Calculated properties

Task: estimate the HSE12s result for Ga substituting for Al in Rh3CuAl2 (P4/mmm) (1 in 8).
Answer: N(E) within ~0.4 eV of E_F 0.321 states/eV per atom

Task: estimate the r2SCAN meta-GGA result for the (11-20) face of HfTi2C2N (P3m1) (4.7-Å-thick slab).
Answer: ⟨d_NN⟩ 2.117 Å, vertical distance between the film's topmost and bottommost nuclei 3.213 Å and shortest interatomic distance d_min 2.062 Å

Task: estimate the r2SCAN meta-GGA result for the (010) face of Au2ZnAl2 (Pmmn) (10.8-Å-thick slab) (remark: doubtful).
Answer: N(E) within ~0.2 eV of E_F 0.249 states/eV per atom

Task: estimate the r2SCAN+SOC result for the point defect Pt_{Ag} in Ca2Ni3AgSb4 (P-4m2) (1 out of 4).
Answer: N(E) within ~0.4 eV of E_F 0.467 states/eV per atom

Q: What does DFT (PBEsol) give for LaYSbO4I (I4/mmm)?
A: The formation energy from the elements is -2.6 eV atom⁻¹.

Task: estimate the HSE06 hybrid DFT result for the point defect Pd_{Ni} (11-fold site) in YNi2Zn (Pmma) (25% Pd-doped).
Answer: N(E) within ~0.4 eV of E_F 0.472 states/eV per atom

Task: estimate the r2SCAN+rVV10 result for the (100) face of InAu2Sb (Pmmn) (4.4-Å-thick slab).
Answer: work function 4.4 eV

Task: estimate the AM05 result for the point defect Fe_{Rh} in Mg4RhCu3 (P4/mmm) (1 out of 4).
Answer: N(E) within ~0.4 eV of E_F 0.446 states/eV per atom, spin polarization around the Fermi energy -15.85 %, total spin moment m_s of the cell 2.521 μ_B and largest atomic spin magnetic moment 2.408 μ_B

Q: What does DFT (PBEsol) give for the (100) face of RbKBi2O4 (C2) (16.3-Å-thick slab)?
A: The E_surf is 0.4 J/m^2.

Task: estimate the DD-r2SCANH result for Te substituting for S (site 1 of 3) in Mg2Zn2S3Se (Pm) (1 in 12).
Answer: calculated largest spacing between adjacent energy levels near the Fermi level 4.023 eV and calculated highest occupied to lowest unoccupied eigenvalue gap 4.023 eV

Task: estimate the PET-OMat-S (machine-learned potential) result for BaMoF6 (R-3m).
Answer: volume per atom 16 Å³ per atom

Task: estimate the DFT (PBEsol) result for a slab cut parallel to the (111) plane of titanium trialuminide (roughly 9 Å in thickness, outermost Al sites occupied by Rh).
Answer: work function 4.4 eV